| compound | space group | theory | largest sphere-integrated spin magnetisation [μB] |
|---|---|---|---|
| LaSc4 | I4/m, #87 | r2SCAN meta-GGA | 0.17 |